First-principles data

[HSE06+D3] GeH2ClI in Pna21, orthorhombic, external pressure of 4 GPa: unit-cell edge length a = 8.174 Å, lattice parameter b = 4.009 Å, c = 23.14 Å, ρ = 4.152 g/cc, nearest-neighbor distance averaged over all atoms = 1.839 Å, shortest center-to-vertex distance in the I coordination polyhedron = 2.514 Å
[SCAN] Rb2Sc2Bi2Se in I4/mmm, tetragonal: near-Fermi-level density of states (DOS, window half-width ≈ 0.2 eV) = 0.221 states/eV per atom
[DFT (PBEsol)] Ag2FeSe2O6 in R-3m, rhombohedral (remark: not the ground state; without LO-TO splitting): ω_max(Γ) = 687 cm^-1
[PET-OMat-S (machine-learned potential)] Mg4Sn3GeAs8 in P1, +2% uniaxial strain along [001]: volume per atom = 28.1 Å^3/atom
[DFT (PBEsol)] Sr3FeNb2O9 in P-3m1, trigonal: volume per atom = 12.7 Å^3/atom
[hybrid DFT (HSE06)] Mg2Zn3Te5 in Imm2: formation energy per atom = -0.77 eV/atom
[DFT (r2SCAN)] Ir8Cu in I4/mmm, tetragonal: volume per atom = 14.0 Å^3/atom
[PET-OMat-S (machine-learned potential)] Fe5Si in P-62m, hexagonal: formation energy per atom = -0.11 eV/atom
[PET-MAD-S 1.6 (machine-learned potential)] PbZn2SnS4 in Pmmm, orthorhombic: lowest zone-centre optic mode frequency (negative when imaginary) = -139.9 cm^-1
[r²SCAN+D3(BJ)] Sc2Si4O11 in P-1, -1.6% uniaxial strain along [100]: volume per atom = 14.2 Å^3/atom
[DFT (r2SCAN)] LaNi2In in P63/mmc, hexagonal: ρ = 7.688 g/cc, nearest-neighbor distance averaged over all atoms = 2.649 Å, unit-cell edge length a = 4.450 Å, c = 9.350 Å, minimum Ni–neighbor distance d_min = 2.606 Å
[TM] Mg3YLu2Pd2Au in Amm2: calculated E_gap = 0.00 eV
[DFT (PBEsol)] RaMoF6 in R-3m, +2% biaxial strain in the (11-20) plane, other dimensions held: net magnetic moment μ = 0.25 μ_B/atom
[DFT (r2SCAN)] Sr2W3O8 in C2/m, monoclinic, (010) biaxial strain, ε = -3.6%: longest W–neighbour distance in the first coordination sphere = 2.135 Å, (010) out-of-plane strain = 3.085 %
[TPSS] TaVP2O10 in P4mm, tetragonal, external pressure of 4 GPa: calculated E_gap = 1.51 eV
[MACE-MPA-0 (machine-learned potential)] ordered In0.2Al0.8As0.8Sb0.2 in R3m, rhombohedral: G_VRH = 27.28 GPa, modulus of elasticity (Hill average) = 71.70 GPa, elastic stiffness c11 = 107.2 GPa, elastic stiffness c12 = 44.29 GPa, elastic stiffness c13 = 38.92 GPa, elastic stiffness c33 = 120.3 GPa
[DFT (LDA)] ZrNiZnSi2 in I-4m2: near-Fermi-level density of states (DOS, window half-width ≈ 0.2 eV) = 0.253 states/eV per atom
[CHGNet 0.3.0 (machine-learned potential)] TlNiAlF6 in P312, trigonal: K0 = 37 GPa
[DFT (r2SCAN)] Ba2CoZnO2S2 in P3m1, trigonal: calculated E_gap = 1.33 eV
[optB88-vdW] RbHgBr3 in Pm-3m: Poisson's ratio (Voigt–Reuss–Hill average) = 0.345, longitudinal wave velocity of the polycrystalline aggregate = 3.004 km s⁻¹, polycrystalline transverse sound velocity = 1.461 km s⁻¹, θD from the mean sound velocity = 149.7 K
[DFT (PBEsol)] CaMnF6 in P312, trigonal (remark: doubtful): electron band mass = 8.34 m_e
[DFT (PBEsol)] PdCo2PtIn2 in P3m1, trigonal (remark: doubtful: the cells may differ in a second way, such as a distortion that only some of them made, so their differences needn't come from the stated change): near-Fermi-level density of states (DOS, window half-width ≈ 0.2 eV) = 0.884 states/eV per atom, spin polarization near the Fermi level = -53.87 %, maximum spin magnetic moment on a single atom = 1.260 μ_B
[G0W0+BSE] ScB2N3 in P63/m: refractive index at 589 nm including excitonic effects = 2.777
[DFT (PBEsol)] AgH2OCl in Pmma, orthorhombic, (001) biaxial strain, ε = -1%: volume per atom = 13.2 Å^3/atom